Formula & Space group & Case & Functional & Remark & Result \\
\hline
CsHF & #12 & P = 4.5 GPa & DFT-r2SCAN & - & lowest zone-center optical phonon frequency (negative if imaginary) 32.63 cm^-1; ⟨ε$_∞$⟩ 2.429; isotropically averaged refractive index n(λ → ∞) 1.558 \\
NiMo$_2$Ti$_3$ & #123 & using the Ti$_3$Mo$_2$Al cell parameters & DFT-r2SCAN & - & DOS within ~0.2 eV of E$_F$ 1.099 states/eV per atom; free-carrier plasma energy averaged over all directions 4.798 eV; basal-plane Drude plasma energy ħω_p 5.222 eV; c-axis unscreened plasma energy 3.811 eV; direction-averaged ρλ 8.100 10⁻¹⁶ Ω m²; ab-plane ρ × λ 6.724 10⁻¹⁶ Ω m² \\
BaSc2Te4 & Cccm & - & MS-B86bl & - & calculated VBM–CBM gap 1.85 eV \\
cobalt diantimonide & #140 & - & r2SCAN+rVV10 & - & DOS within ~0.2 eV of E$_F$ 0.834 states/eV per atom \\
Ag2PbSTe2 & Cmc21 & - & optB86b-vdW & doubtful: it includes the strain energy of another functional's geometry & E$_f$ -0.02 eV/atom \\
Tl$_2$PBi & #122 & - & MACE-MPA-0 (machine-learned potential) & - & atomic volume 34.2 Å³ per atom \\
HfCu$_2$Sr$_2$Se$_5$ & #12 & - & HISS+SOC & - & calculated VBM–CBM gap 1.01 eV \\
ordered AgBSe$_{0.5}$S$_{1.5}$ & #1 & - & DFT-HSE06 & doubtful: it relaxed to a cell whose proportions differ from the given one's by over 8% & E$_f$ -0.29 eV/atom \\
InZnSr & #12 & - & r2SCAN+SOC & - & atomic volume 26.5 Å³ per atom \\
CdSn2As2 & R-3m & +3% shear strain between [11-20] and [1-100] & DFT-r2SCAN & - & lowest zone-center optical phonon frequency (negative if imaginary) 58.29 cm^-1 \\
Ga$_2$Cu$_2$ScCa & #164 & - & DFT-HSE06 & - & C33 100.9 GPa; C44 31.51 GPa; Poisson's ratio (Hill) 0.214; polycrystalline P-wave velocity 4.984 km/s; transverse acoustic velocity v$_T$ in polycrystalline form 3.005 km/s; Debye temperature Θ$_D$ from the average sound velocity 371.2 K \\
SnAgF$_6$ & #2 & biaxial ε$_∥$ = +1.5%, (001) plane & LAK & - & DOS within ~0.2 eV of E$_F$ 0.610 states/eV per atom \\
ruthenium tetraphosphide & #14 & using the CdP$_4$ cell parameters & DFT (LDA) & without LO-TO splitting & highest-frequency Γ mode without LO–TO splitting 378 cm^-1 \\
ordered Hg$_{0.4}$Cd$_{0.6}$S$_{0.4}$Te$_{0.6}$ & #44 & - & DFT-HSE06 & - & E$_f$ -0.49 eV/atom \\
In$_2$NaSbTe$_2$ & #119 & - & PET-OMAD-S (machine-learned potential) & - & incompressibility 27 GPa \\
Cd3Zn3SeTe5 & P3m1 & +3% uniaxial strain along [0001] & DFT-PBEsol & without LO-TO splitting & highest-frequency Γ mode without LO–TO splitting 208 cm^-1 \\